Calculations on NiGe [P2₁3, #198] with DFT (r2SCAN) yield a formation energy per atom of -0.08 eV/atom.
With DFT (r2SCAN), we obtain for the (101) surface of LiCuP2N4 [I-4] (remark: may be polar) an E_surf of 1.97 J m-2.